First-principles data

stishovite (O2Si) (P = 4 GPa) was studied in SevenNet-0 (machine-learned potential), where its enthalpy relative to the P63/mmc structure equals -39.02 meV/atom. Within DFT (LDA), HfN (space group F-43m) (at 5 GPa) (remark: doubtful: it includes the strain energy of another functional's geometry) is found to have an enthalpy relative to the P63/mmc structure of 454.6 meV/atom. wurtzite GaN (space group P6_3mc, #186) (P = 1.5 GPa) was studied in rVV10, where its enthalpy relative to the P63/mmc structure equals -419.4 meV/atom. wurtzite GaP (space group P63mc) (at 1.5 GPa) was studied in revTPSS (remark: doubtful: it includes the strain energy of another functional's geometry), where its enthalpy relative to the P63/mmc structure equals -479.9 meV/atom. Within SevenNet-0 (machine-learned potential), CrSb (space group F-43m, #216) (P = 10 GPa) is found to have an enthalpy relative to the P63/mmc structure of 872.5 meV/atom.